At the rev-vdW-DF2 level, W4Ag (I4/mmm) shows a D(E) averaged from about 0.2 eV below to about 0.2 eV above EF of 0.897 states/eV per atom.
At the r²SCAN level, Hf3PbO8 (Immm) (-1% equibiaxial strain in (001)) shows a cell parameter a of 6.465 angstrom, a cell parameter along the b axis of 6.805 angstrom, a lattice constant c of 6.942 angstrom, a mass density of 9.469 g/cm3, a mean nearest-neighbor separation of 2.083 angstrom and a shortest bond length from Hf to its first coordination sphere of 2.074 angstrom.
According to r²SCAN, ZrRuFeGe (F-43m) has a mean atomic volume of 14.4 Å^3/atom.
According to HSE, Nb4VCrC2N4 (Cm) (+1.5% equibiaxial strain in (100)) has a mean atomic volume of 10.2 Å^3/atom.